First-principles data

With r2SCAN, we obtain for Y₂MgSn₂ (space group #127) a calculated E_gap of 0.0 eV.
Calculations on Ti₂CN (space group #166) with r2SCAN yield a density of 5.16 g/cm³, an energy relative to competing phases of 1 meV per atom, a cohesive energy (E_coh) of 6.94 eV atom⁻¹ and a Fermi-level density of states of 0.33 per eV per atom.